Computed values

Within r²SCAN, an interstitial P atom in Ni<sub>2</sub>Ca<sub>5</sub>Sb (I4/mcm, tetragonal) is found to have a change of the cell's net moment with one P atom added of 0.00 μB.